Computed values

* Σ3 (111) twin boundary in copper: PET-MAD (a learned potential) boundary energy 0.0263 J/m², excess volume 0.00511 Å
* a Σ11(113) grain boundary in Mo with S in hole 1 and C in hole 3: r²SCAN segregation energy per defect -2.37 eV, boundary energy -0.265 J/m², excess volume 0.806 Å, specific resistance 1.335 fΩ m²